Simulation summary

1. bare bixbyite-type In2O3(111), ligand transfer O* + SO2Cl2 → O-SO2Cl* + Cl*, which hands Cl to a top In atom (originally bonded to 5 O), 1.78 nm^2 surface supercell: r2SCAN+rVV10 (remark: the ligand ends on another atom) Cl-In distance in the product between the atoms that were meant to bond 4.30 Å, length of the new S-O bond in the product 1.54 Å